Calculated properties

* Langmuir–Hinshelwood step cyclo[CCHCH(O)CHCHCH](a) + O(a) → cyclo[CCCH(O)CHCHCH](a) + OH(a) over Mo(321): optB88-vdW//rev-vdW-DF2 (remark: the same calculation in rev-vdW-DF2 missed its lab check) activation barrier with respect to the separately adsorbed reactants 1.20 eV
* elementary step Ru(C2H5)Cl3* + H* → RuCl3* + C2H6* on Ru(0001): optB88-vdW//rev-vdW-DF2 (remark: the same calculation in rev-vdW-DF2 missed its lab check; only an estimate, as no saddle converged; further bonds break past the saddle) activation barrier with respect to the separately adsorbed reactants 0.81 eV